With DFT-r2SCAN, we obtain for the (100) surface of copper niobate in P-1 (14.6 Å thick layer) (remark: not the ground state) an electron affinity of 5.14 eV. Calculations on the (110) surface of Mg-Hf-Zn compound MgHf4Zn5 in P4/mmm (9.1 Å thick layer) with DFT-PBEsol yield a surface energy of 1.67 J/m2.